Computed values

Calculations on BaPt₄In intermetallic in F-43m with DFT-HSE06 yield a density of states within about 0.2 eV of the Fermi level of 0.263 states/eV per atom. Calculations on AgGaSe₂ (silver gallium diselenide) in P4₂/m with DFT-PBEsol yield a highest zone-centre vibration of the computed cell of 280.5 cm⁻¹. With DFT-HSE06, we obtain for LaGd₃Y₄Bi₄ intermetallic in C2/m a volume of 30.2 Å³/atom. Calculations on RbIn4I5 in I4/m (+2.25% biaxial strain in the (001) plane, other dimensions held) with DFT-HSE06 yield a theoretical smallest direct gap of 2.565 eV, an energy relative to the unstrained cell of 4.290 meV/atom and a mean in-plane stress, positive in tension of 0.614 GPa. With TM, we obtain for CaMo2O5 in P21/m (+3% biaxial strain in the (100) plane, other dimensions held) a density of states within about 0.4 eV of the Fermi level of 0.446 states/eV per atom. With DFT-r2SCAN, we obtain for AlGa₂P₂Sb in Cm a volume of 22.9 Å³/atom. Calculations on Li₂Mg₂TlGaO₆ in C2 (+1.5% (001) biaxial strain) with r2SCAN+D3(BJ) yield a volume of 10.0 Å³/atom. Calculations on Y₄Se₃SCl₄ in Fmm2 with DFT (LDA) yield a mean electron mass of 0.68 m_e. With DFT-HSE06, we obtain for Mg2BeSe3 in Cc an energy of formation of -1.21 eV/atom. Calculations on SnPbGe10 in Cm with MACE-MPA-0 (machine-learned potential) yield a shear modulus (Hill average) of 27.89 GPa, a Young's modulus (Hill average) of 72.39 GPa, a highest zone-centre vibration of the computed cell of 252.5 cm⁻¹, an energy of mixing from SnGe5 and PbGe5 in the P3m1 structure of 0.907 meV/atom, a Poisson's ratio (Hill average) of 0.298 and a longitudinal speed of sound in a polycrystal of 4.130 km/s. Calculations on BaSeSO₆ in R3 with HSE06+D3 yield a lowest optical phonon at the zone centre (negative if imaginary) of 37.27 cm⁻¹. Calculations on LaAuPd₂ intermetallic in R3m with revTPSS (remark: doubtful: it includes the strain energy of another functional's geometry) yield an energy of formation of -0.54 eV/atom.